Simulation summary

According to PBEsol, polar orthorhombic (Pca21) Hf0.5Zr0.5O2 with Sr on 3.12% of the cation sites and compensating vacancies on 1.56% of the O sites ((111)-oriented film at 0% epitaxial strain, biaxial, one Zr16Hf15SrO63 special quasirandom structure, uniform switching through the Pbcm phase, oxygen ions passing through the cation planes) (remark: the same calculation in r2SCAN+rVV10 missed its lab check; real films switch at far lower fields) has an intrinsic coercive field from the path's steepest slope (forward) of 18.2 MV/cm and an intrinsic coercive field from the path's steepest slope (backward) of 16.9 MV/cm.
At the r²SCAN+rVV10 level, the Cr(CO)6/monoclinic HfO2(-111) adsorption system, bare surface (0.76 intact molecules per nm²) shows a deformation energy of the surface of 1.67 eV, a deformation energy of the adsorbate of 2.26 eV, an interaction energy of the deformed adsorbate and surface of -5.51 eV and a nonlocal dispersion term of the adsorption energy of -0.65 eV.
At the binary-encounter-Bethe (BEB) theory on G0W0 levels//ωB97X-D3(BJ) level, gaseous GeCl3(NEt2) (name: trichloro(diethylamino)germane) (remark: not checked against measurements) shows an electron-impact ionization rate coefficient (Maxwellian electrons, kT = 2 eV) of 4.8e-16 m³/s, an electron-impact ionization rate coefficient (Maxwellian electrons, kT = 3 eV) of 4.5e-15 m³/s, an electron-impact ionization rate coefficient (Maxwellian electrons, kT = 5 eV) of 3.3e-14 m³/s and an electron-impact ionization rate coefficient (Maxwellian electrons, kT = 10 eV) of 1.8e-13 m³/s.
According to r²SCAN+rVV10, the etch step (*O)SiF3 + H2O(g) → *OH + SiF3(OH)(g) (H2O breaking the last Si-O back bond; once the site has reacted with 2 HF) on amorphous SiO2 with a free OH density of 1.4 nm⁻² (Si site with initial Si-F bond lengths of 1.56, 1.57 and 1.58 Å and Si-O of 1.59 Å, cleavage of the 1.59 Å bond, 1.45 nm² surface cell) (remark: this method missed its lab check on barriers; a higher saddle may lie on the way; one patch of a glass that a learned potential made; one site of one small amorphous model; the surface is metastable, as it has a lower form) has an activation barrier (from the adsorbed state) of 1.02 eV, a transition-state energy (relative to the separated reactants) of 0.39 eV and a reverse barrier (from the adsorbed products) of 0.93 eV.
At the HSE06 level, a germanium vacancy near the interface of HfO2/SiO2 on Si0.75Ge0.25(001) coherently strained to Si (1.7 Å into the Si0.75Ge0.25 from interface 4, the lower (001) face of Si0.75Ge0.25 against SiO2, at a site bonded to 4 Si, Fermi level at the VBM of Si0.75Ge0.25, against Ge) (remark: one site in one model; the defect moves or rebonds away from this site; not checked against measurements) shows a formation energy (charge +1) of 2.11 eV and a formation energy (charge -2) of 3.54 eV.
At the ωB97M-V//ωB97X-D3(BJ) level, the gas-phase dissociative ionization e⁻ + BMe2(CH2SiMe3) → BMe(CH2SiMe3)⁺ + CH3 + 2 e⁻ (remark: not checked against measurements) shows a thermochemical threshold energy at 0 K of 9.77 eV.
According to PBEsol on rescaled r²SCAN geometries, a freestanding 1.6-nm-diameter nanowire oriented along the [100] direction of cubic TiN (Fm-3m) (periodic Ti45N45 cell of 90 atoms, current parallel to the wire, at 300 K) (remark: not checked against measurements) has a ballistic conductance (Fermi level shifted by -0.2 eV) of 21.4 G₀, a ballistic conductance (Fermi level shifted by -0.1 eV) of 24.6 G₀, a ballistic conductance (Fermi level shifted by +0.1 eV) of 27.5 G₀ and a ballistic conductance (Fermi level shifted by +0.2 eV) of 26.8 G₀.
At the r²SCAN+rVV10//rev-vdW-DF2 level, the surface step CHCCH(O)CHCCH* + O* → CHCCHCH(O)CC* + OH* on the (100) face of rhodium (remark: the same calculation in rev-vdW-DF2 missed its lab check) shows an activation barrier from the separately adsorbed reactants of 1.60 eV.
According to r²SCAN+rVV10, the reaction Pb* + 2 F* + HBr(g) → Pb vacancy + PbFBr(g) + HF(g) at a top Pb atom (originally bonded to 7 F) on β-PbF2(111) (1.35 nm² cell) (remark: this method missed its lab check on which materials etch; may include a rearrangement of the surface; the vacancy's form may be peculiar to r2SCAN+rVV10) has an overall reaction energy per atom removed of 2.26 eV.
According to r²SCAN+rVV10, the reaction Si-CH3 + H2S → Si-SH + CH4 of one molecule with one Si-CH3 bond in hydrogenated amorphous silicon carbide (SiC:H) with 42% H (modelled as Si40C44H60) (mean over 3 typical bonds) (remark: barely checked against measurements; the glass is a bond-switching model; probably about 0.2 eV too low, to judge by coupled cluster on molecules) has a transition-state energy (relative to the free gas and the empty glass) of 2.40 eV and an activation barrier (from the molecule's lowest state beside the bond) of 1.97 eV.
According to r²SCAN on HSE06 geometries, Fe_{Ga} in β-Ga2O3 (C2/m) (charge -1, spin 2, on the Ga site with 6 O at a mean 2.00 Å, about Cs symmetry, nucleus: Ga with 4 O at 1.80 to 1.88 Å, 3.28 Å from the atom with the most spin, mean of 2 alike) has a quadrupole coupling eQVzz/h of ⁶⁹Ga of -20.6 MHz and a net spin on the atom (in its Voronoi cell) of 0.003 electrons.
At the optB88-vdW//rev-vdW-DF2 level, HCHO on Ru(0001) precovered with 1.3 ethylbenzene molecules per nm² (1.59 nm² cell, PhEt: ethylbenzene) (remark: the same calculation in rev-vdW-DF2 missed its lab check on clean surfaces) shows an adsorption energy (negative if bound) of -1.38 eV.